Computed values

Task: estimate the DFT (r2SCAN) result for the 121Sb Mössbauer spectrum of valentinite (Sb<sub>2</sub>O<sub>3</sub>).
Answer: δ<sub>IS</sub> (Sb, rel. to InSb) -3.43 mm/s, Sb Mössbauer quadrupole coupling constant e²qQ 16.57 mm/s, zz component of the Sb electric-field-gradient tensor in its principal axis system -37.8 ×10²¹ V/m² and EFG asymmetry parameter η at the Sb site 0.36

Task: estimate the r2SCAN+rVV10 result for the 121Sb Mössbauer spectrum of RaSb<sub>2</sub>F<sub>12</sub> (space group C2, monoclinic).
Answer: δ<sub>IS</sub> (Sb, rel. to InSb) 9.76 mm/s, Sb Mössbauer quadrupole coupling constant e²qQ -0.96 mm/s, zz component of the Sb electric-field-gradient tensor in its principal axis system 2.19 ×10²¹ V/m² and EFG asymmetry parameter η at the Sb site 0.78